Calculated properties

| formula | case | theory | remark | result |
|---|---|---|---|---|
| the reaction RuO(PhEt)* → RuO* + PhEt* on Ru(10-11) | PhEt: ethylbenzene | harmonic transition-state theory on r2SCAN+rVV10//rev-vdW-DF2 | the same calculation in rev-vdW-DF2 missed its lab check on barriers | log₁₀ of the forward rate constant k_f (s⁻¹) at 200 °C 9.2; log₁₀ of the forward rate constant k_f (s⁻¹) at 300 °C 9.9; log₁₀ of the forward rate constant k_f (s⁻¹) at 400 °C 10.3; log10 of the site-normalized backward rate constant in s⁻¹ at unit coverages, 300 °C 7.3 |
| the reaction Cu(acac)2* → Cu(CH3C(O)CHC(CH2)O)(acac)* + H* on Al-terminated θ-CuAl2(001) precovered with 5.5 CH3 per nm² | 1.83 nm² cell, acac: acetylacetonate | harmonic transition-state theory on r2SCAN+rVV10//rev-vdW-DF2 | the same calculation in rev-vdW-DF2 missed its lab check on clean surfaces' barriers; a bond is so stretched that an adsorbate may be little more than its pieces; the layer rearranges into a higher form than its reference, and a lower one may exist; the surface itself rearranges; may be too fast, as any rise to the separated fragments isn't counted | log₁₀ of the forward rate constant k_f (s⁻¹) at 200 °C 2.8; log₁₀ of the forward rate constant k_f (s⁻¹) at 300 °C 4.6; log₁₀ of the forward rate constant k_f (s⁻¹) at 400 °C 5.8 |
| surface reaction Al(CH3)F_ads → Al(CH3)_ads + F_ads on single-crystal Rh(211) | - | harmonic transition-state theory on rev-vdW-DF2 | this method missed its lab check on barriers | log₁₀ of the forward rate constant k_f (s⁻¹) at 200 °C 5.3; log₁₀ of the forward rate constant k_f (s⁻¹) at 300 °C 6.7; log₁₀ of the forward rate constant k_f (s⁻¹) at 400 °C 7.6; log10 of the site-normalized backward rate constant in s⁻¹ at unit coverages, 300 °C 9.7 |
| bond scission in MoOCl2* yielding MoCl2* + O* on hexagonal MoSi2(10-11) terminated by Si atoms | - | harmonic transition-state theory on r2SCAN+rVV10//rev-vdW-DF2 | the same calculation in rev-vdW-DF2 missed its lab check on barriers | log₁₀ of the forward rate constant k_f (s⁻¹) at 200 °C 2.8; log₁₀ of the forward rate constant k_f (s⁻¹) at 300 °C 4.6; log₁₀ of the forward rate constant k_f (s⁻¹) at 400 °C 5.9 |
| CH3CH2CH2* → CH3CHCH2* + H* on the Al-terminated Al3Ta(110) surface | - | harmonic transition-state theory on r2SCAN+rVV10//rev-vdW-DF2 | the same calculation in rev-vdW-DF2 missed its lab check on barriers | log₁₀ of the forward rate constant k_f (s⁻¹) at 200 °C 2.1; log₁₀ of the forward rate constant k_f (s⁻¹) at 300 °C 4.1; log₁₀ of the forward rate constant k_f (s⁻¹) at 400 °C 5.4; log10 of the site-normalized backward rate constant in s⁻¹ at unit coverages, 300 °C 11.2 |
| surface reaction AlHF* → AlF* + H* on the Al-terminated γ-TiAl(110) surface | - | harmonic transition-state theory on rev-vdW-DF2 | this method missed its lab check on barriers; no saddle was found on the path | log₁₀ of the forward rate constant k_f (s⁻¹) at 200 °C 11.9; log₁₀ of the forward rate constant k_f (s⁻¹) at 300 °C 12.2; log₁₀ of the forward rate constant k_f (s⁻¹) at 400 °C 12.5; log10 of the site-normalized backward rate constant in s⁻¹ at unit coverages, 300 °C 8.5 |
| the reaction CCC* → C2* + C* on Si-terminated NbSi2(10-12) | - | harmonic transition-state theory on RPBE//rev-vdW-DF2 | the surface itself rearranges; the saddle has no imaginary mode on a rigid slab; the barrier may be too low, as DFT didn't follow the whole path | log₁₀ of the forward rate constant k_f (s⁻¹) at 200 °C -8.4; log₁₀ of the forward rate constant k_f (s⁻¹) at 300 °C -4.7; log₁₀ of the forward rate constant k_f (s⁻¹) at 400 °C -2.0 |
| Ti(CH2)Cl3* → TiCl3* + CH2* on Al-terminated Al3Ti(110) | - | harmonic transition-state theory on RPBE//rev-vdW-DF2 | - | log₁₀ of the forward rate constant k_f (s⁻¹) at 200 °C 6.7; log₁₀ of the forward rate constant k_f (s⁻¹) at 300 °C 7.9; log₁₀ of the forward rate constant k_f (s⁻¹) at 400 °C 8.7; log10 of the site-normalized backward rate constant in s⁻¹ at unit coverages, 300 °C 7.6 |
| loss of one Cl atom from adsorbed CH3Cl to the Al/Ni-terminated NiAl(110) surface, leaving CH3* and Cl* | - | harmonic transition-state theory on rev-vdW-DF2 | this method missed its lab check on barriers | log₁₀ of the forward rate constant k_f (s⁻¹) at 200 °C 5.3; log₁₀ of the forward rate constant k_f (s⁻¹) at 300 °C 6.7; log₁₀ of the forward rate constant k_f (s⁻¹) at 400 °C 7.8; log10 of the site-normalized backward rate constant in s⁻¹ at unit coverages, 300 °C 0.6; log₁₀ of the surface reaction probability per collision from the gas phase at 300 °C -5.2 |
| reaction cyclo[CH(SiH2)CHCHCHCH]* → cyclo[CH(SiH)CHCHCHCH]* + H* on Si-terminated TiSi(210) (axes b < c < a) | - | harmonic transition-state theory on r2SCAN+rVV10//rev-vdW-DF2 | the same calculation in rev-vdW-DF2 missed its lab check on barriers | log₁₀ of the forward rate constant k_f (s⁻¹) at 200 °C 10.4; log₁₀ of the forward rate constant k_f (s⁻¹) at 300 °C 10.9; log₁₀ of the forward rate constant k_f (s⁻¹) at 400 °C 11.4; log10 of the site-normalized backward rate constant in s⁻¹ at unit coverages, 300 °C 11.6 |
| surface reaction AlHCl_ads → AlCl_ads + H_ads on single-crystal Ir(111) | - | harmonic transition-state theory on RPBE//rev-vdW-DF2 | a bond is so stretched that an adsorbate may be little more than its pieces | log₁₀ of the forward rate constant k_f (s⁻¹) at 200 °C 11.8; log₁₀ of the forward rate constant k_f (s⁻¹) at 300 °C 12.1; log₁₀ of the forward rate constant k_f (s⁻¹) at 400 °C 12.3 |
| TiBr2* + H* → TiBr* + HBr* on TiN(100) (N/Ti termination) | - | harmonic transition-state theory on rev-vdW-DF2 | this method missed its lab check on barriers; freeing the products takes more than this barrier; probably too high; only an estimate, as no saddle converged; a reactant or product has no intact minimum | log10 of the forward rate constant in s⁻¹ at 200 °C, per site at unit coverages -12.9; log10 of the forward rate constant in s⁻¹ at 300 °C, per site at unit coverages -8.1; log10 of the forward rate constant in s⁻¹ at 400 °C, per site at unit coverages -4.8 |